At the ωB97X-D3(BJ) level, the gas-phase ligand exchange Hf(CH3O)4 + Zn(C2H5)2 → Hf(C2H5)(CH3O)3 + Zn(C2H5)(CH3O) shows a d(Hf–C) of the new bond in the first product of 2.23 Å, a Hf-C Mayer BO (bond formed, product 1) of 0.95, a Hirshfeld partial charge on the Hf atom of the first product of 0.83 e, a r_Zn–O (new bond in product 2) of 1.78 Å, a Mayer bond index for the Zn-O bond formed in the second product of 0.90 and a partial atomic charge of zinc in the second product (Hirshfeld method) of 0.55 e.